Simulation summary

At the SevenNet-l3i5 (machine-learned potential) level, Pt3Mg3SnSb (platinum magnesium tin antimonide) (space group Pmm2) (remark: doubtful: it relaxed to a cell whose proportions differ from the given one's by over 8%) shows a volume of 18.2 Å³/atom.

At the GGA-PBEsol level, Cu2GaInO4 (copper gallium indium oxide) (space group P-3m1) shows a volume of 12.3 Å³/atom.